We ran r²SCAN on Ir2Ba4O9 (space group #164) (remark: the magnetic order is undecided) and found that its maximum local moment m_max is 0.80 Bohr magnetons, its saturation magnetisation μ_0M_s is 0.20 T, its absolute spin polarisation at the Fermi level is 100 % and its energy of the lowest non-ferromagnetic order relative to the ferromagnetic state is 2 meV per magnetic atom. We ran r²SCAN+rVV10 on Ti4SnSe8 (space group R-3m) (remark: the magnetic order is undecided) and found that its maximum local moment m_max is 0.53 Bohr magnetons, its saturation magnetisation μ_0M_s is 0.07 T, its absolute spin polarisation at the Fermi level is 75 % and its energy of the lowest non-ferromagnetic order relative to the ferromagnetic state is 2 meV per magnetic atom.